Computed values

| compound | symmetry | case | functional | remark | result |
|---|---|---|---|---|---|
| MgYPt₂(110) | #225 | d_slab = 9.4 Å | DFT (r2SCAN) | - | mean density of states in a window of roughly ±0.2 eV centred on E_F 0.431 states/eV per atom |
| Ta₂NbAsP₂(010) | #38 | d_slab = 5.0 Å | r2SCAN+D3(BJ)-ATM | - | mean density of states in a window of roughly ±0.2 eV centred on E_F 0.488 states/eV per atom |
| ordered W₀.₅Mo₀.₅(100) | #129 | d_slab = 4.4 Å | DFT (r2SCAN) | doubtful | mean density of states in a window of roughly ±0.2 eV centred on E_F 0.858 states/eV per atom |
| Au₂Pd₃Sn₂ | #12 | - | OFR2 | - | mean density of states in a window of roughly ±0.2 eV centred on E_F 0.324 states/eV per atom |
| La3GeN | - | (100) film, about 10 Å thick (on the ordered crystal's own axes), with Gd for the outermost La | DFT (r2SCAN) | - | mean density of states in a window of roughly ±0.2 eV centred on E_F 0.652 states/eV per atom; spin polarization ratio near the Fermi energy 24.49 %; highest spin moment of any atom 6.964 μ_B |
| MgLaNi₂Ga₂(11-20) | #164 | d_slab = 6.3 Å | DFT (LDA) | - | mean density of states in a window of roughly ±0.2 eV centred on E_F 0.832 states/eV per atom |
| Sc₄ZrRu₅(110) | #123 | d_slab = 9.0 Å | r2SCAN+SOC | - | mean density of states in a window of roughly ±0.2 eV centred on E_F 0.885 states/eV per atom |
| Co₂Pt₃Cu(101) | #123 | d_slab = 10.4 Å | EV93 | - | mean density of states in a window of roughly ±0.2 eV centred on E_F 0.861 states/eV per atom; spin polarization ratio near the Fermi energy -54.45 %; highest spin moment of any atom 2.065 μ_B |